Na2Te (Fm-3m), +2.4% uniaxial strain along [111] by PBE -> energy relative to the unstrained cell 1.676 meV/atom, uniaxial stress, positive in tension 0.677 GPa
tetragonal MgCdTe2 (I-42d) by optB88-vdW -> energy relative to the R3m structure -0.25 meV/atom
orthorhombic Cu2HOI (Pnma) by SevenNet-l3i5 (machine-learned potential) (remark: doubtful: it relaxed to a cell whose proportions differ from the given one's by over 8%; without LO-TO splitting) -> highest zone-center phonon frequency 3631 cm-1
BiTe (R-3m), -1% biaxial strain in the (0001) plane by MACE-MPA-0 (machine-learned potential) (remark: doubtful: it relaxed to a cell whose proportions differ from the given one's by over 8%) -> energy relative to the unstrained cell 0.104 meV/atom, mean in-plane stress, positive in tension -0.039 GPa
trigonal ZrSiC2 (P3m1) by LAK -> mean electron effective mass 0.56 m_e
tetragonal Mg2MnRhNi4C2 (I4/mmm) by PET-OMat-S (machine-learned potential) (remark: not the ground state) -> elastic constant C44 75.04 GPa
tetragonal Pr2AuO4 (I4/mmm) by SCAN -> net magnetic moment 0.55 μB/atom
hexagonal TaWMoP3 (P-6m2), ordered, space group P-6m2, 14% unlike pairs by PBEsol -> formation energy -0.75 eV/atom